* amorphous ternary oxide containing indium and gallium in a mole ratio of 1 to 5, Ga atom (with a share of the trapped electrons; neighbours O at 1.92, 1.96, 2.03 and 2.18 Å; nearest metal Ga at 2.48 Å; 4.47 Å from the defect) at interstitial H (charge -1; as a hydroxyl; nearest metals Ga at 2.4 Å, Ga at 2.4 Å, In at 2.5 Å, In at 2.6 Å and Ga at 3.0 Å): r2SCAN ΔSCF (remark: not checked against measurements; a learned potential made the glass; metals trap two of the electrons, and in HSE06 such forms are almost never as stable as charge +1; without the cell's charged background, about 0.2 eV higher per unit of positive charge) Ga 2p BE shift vs. mean Ga BE of the defect-free film -0.30 eV
* zinc blende gallium arsenide (F-43m, #216), Si on the As site (Si(As)), defects of charge -1 at 1 × 10²⁰ cm⁻³, no scattering by free electrons or holes: PBEsol (partly with r2SCAN force constants) + T-matrix and Boltzmann transport (remark: the same calculation in r2SCAN missed its lab check on dopants that give free carriers; the defect's scattering is probably a little low) lattice thermal conductivity at 300 K with a boundary scattering length of 20 nm 5.69 W/(m K), lattice thermal conductivity at 300 K with a boundary scattering length of 100 nm 12.0 W/(m K), lattice thermal conductivity at 300 K with a boundary scattering length of 1000 nm 22.2 W/(m K)